[PBE+D3(BJ)] In9Al2GaTe3Se9 in P31m, no. 157: mh* (harmonic average over directions) = 0.164 m_0